monoclinic LiMg2Sn (010) (Cm) (8.1 Å slab) was studied in DFT-LDA, where its density of states N(E) averaged over approximately EF ± 0.2 eV equals 0.219 states/eV per atom.
C1b MnNiSb (110) (10.4 Å slab) was studied in DFT (PBEsol), where its electron work function equals 4.55 eV.
Within PBE0@PBE, a sheet of As4S3Se3 (Cm) (2 layers) is found to have a computed smallest direct gap of 2.055 eV.
Within DFT (PBE), neutral Sr on the Ba site (Sr_Ba) (site 1 of 2) in orthorhombic Ba2O9SrTi3 (Amm2) (30-atom supercell, referenced to the pure elements) (remark: doubtful: it includes the strain energy of another functional's geometry) is found to have an E_form of -0.48 eV.
orthorhombic N3PTi (Amm2) was studied in DFT (PBE), where its unit-cell parameter a equals 2.837 angstrom, its b-axis lattice constant equals 5.342 angstrom, its unit cell dimension c equals 8.582 angstrom, its density equals 3.086 g cm⁻³, its mean nearest-neighbour distance equals 1.709 angstrom and its mean nearest-neighbour (NN) distance of titanium for a coordination number of 5 equals 1.987 angstrom.
Within DFT (PBEsol), a substitutional Al impurity at the Si site (Al_Si) (site 4 of 9) in rhombohedral GeSi9 (R3m) (1-in-36 replacement) is found to have a unit-cell parameter a of 3.862 angstrom, a unit cell dimension c of 47.42 angstrom, a ⟨dNN⟩ (dopant site, 4-fold coordination) of 2.425 angstrom and a relative change in volume per atom of 0.644 %.
Within LAK, orthorhombic HfO8Ti2Zr (Imm2) (remark: doubtful: it includes the strain energy of another functional's geometry) is found to have a formation energy from the elements of -3.60 eV/atom.
Ti4AlSi4Ge3 (C2) was studied in PW91, where its mean atomic volume equals 15.3 Å^3/atom.